formula	system	theory	Fe–Br separation [angstrom]
gaseous FeBr⁺	quintet, cation of: iron monobromide	ωB97X-D3(BJ)	2.186